DFT results

- ZrNi3P2 [C2/m]: r2SCAN bulk elastic modulus 202 GPa